Simulation summary

With r2SCAN+rVV10, we obtain for the Pt(111)/w-Al₀.₆₇Sc₀.₃₃N(0001)/Pt(111) capacitor in short circuit (8 cation planes thick, ordered alloy with zigzag chains of the rarer cation, fcc Pt strained to fit the film, abrupt single-domain model, with 1 N removed and 1 O added for each outermost cation at its top interface, polarized toward the top interface) (remark: not checked against measurements; includes any change in the interface's reconstruction) an interface N replacement energy vs. the stoichiometric interface and N₂ and O₂ at 0 K (uncorrected) of -3.10 eV per N replaced.